Computed values

Formula, Case, Method, Remark, Initial-state Ga 1s core-level binding energy shift relative to the Ga average in the defect-free film [eV], Defect-induced initial-state shift in the Ga 1s binding energy of the same atom [eV]
amorphous InGaZnO4 of low density (5.53 g/cm³), "Ga atom (bonded to 4 O; to 5 O without the defect; 3.02 Å from the defect) at interstitial H (charge -1; as a hydroxyl; nearest metals In at 2.5 Å, In at 2.7 Å, Ga at 2.9 Å, In at 3.0 Å and Ga at 3.0 Å)", DFT-r2SCAN, "not checked against measurements; a learned potential made the glass; it may ionize in a larger cell; metals trap two of the electrons, and in HSE06 such forms are almost never as stable as charge +1; without the cell's charged background, about 0.2 eV higher per unit of positive charge; with the core hole its sign may differ", -0.25, -0.29